* Al1 H1 S1 Si2 (P3m1): rev-vdW-DF2 lowest optical phonon at the zone centre (negative if imaginary) 91.23 cm⁻¹
* Pt1 S2 Se2 Ti1 (Cm): rev-vdW-DF2 (remark: doubtful: the gap is so narrow that the bands may be inverted) mean electron effective mass 0.40 m_e
* ordered Ga$_{0.5}$Al$_{0.5}$N (P4/mmm), [100] axis strained uniaxially by -1.5%: hybrid DFT (HSE06) calculated band gap 2.56 eV
* Ba2 Pb1 Se3 Sr1 Te1 (Pm): optB88-vdW mean electron effective mass 0.31 m_e